Task: estimate the HISS result for Cu2InAlSeS3 (P1).
Answer: calculated E$_{g}$^dir 2.574 eV and hole effective mass (harmonic mean over directions) 0.576 m0

Q: What does DFT-PBEsol give for tetragonal Sr$_{4}$PbTeSe$_{4}$ (I4/m)?
A: The maximum zone-centre phonon frequency ω$_{max}$ of the modelled cell is 150.8 cm⁻¹, the mixing enthalpy with respect to I4/m Sr$_{4}$PbSe$_{5}$ and I4/m Sr$_{4}$PbTe$_{5}$ is 7.907 meV per atom and the hole effective mass (harmonic mean over directions) is 0.212 m0.

Task: estimate the PBEsol+SOC result for orthorhombic Cr$_{2}$InB$_{2}$ (Cmmm).
Answer: electronic DOS in a window of about ±0.4 eV centered on the Fermi energy 0.739 states/eV per atom

Task: estimate the hybrid DFT (HSE06) result for TiMoCN (P-6).
Answer: electronic DOS in a window of about ±0.4 eV centered on the Fermi energy 0.341 states/eV per atom

Task: estimate the DFT-PBEsol result for LiAgTe (F-43m) (remark: without LO-TO splitting).
Answer: highest phonon wavenumber at q = 0 (without LO–TO splitting) 208 cm⁻¹

Q: What does revPBE0 give for rhombohedral Cu$_{2}$GeCl$_{6}$ (R$\bar{3}$)?
A: The calculated band-gap energy is 2.84 eV.

Task: estimate the hybrid DFT (HSE06) result for rhombohedral Sc$_{3}$Ga$_{2}$Al$_{2}$N$_{7}$ (R$\bar{3}$m).
Answer: volume 9.9 Å3/atom

Q: What does DFT (LDA) give for rhombohedral GeGa$_{2}$Te$_{4}$ (R$\bar{3}$m)?
A: The electronic DOS in a window of about ±0.2 eV centered on the Fermi energy is 0.355 states/eV per atom, the VRH shear modulus G is 12.68 GPa, the modulus of elasticity (Hill average) is 34.39 GPa, the C11 is 84.09 GPa, the C12 is 38.72 GPa and the C13 is 26.64 GPa.